{"compound": "NbZrPb₂O₆", "space_group": "Fm-3m, No. 225", "method": "DFT (r2SCAN)", "remark": "doubtful: the cell and its end members may not have kept one structure", "E_mix (ref. PbNbO₃ and PbZrO₃, both Pm-3m) [meV/atom]": 14.05}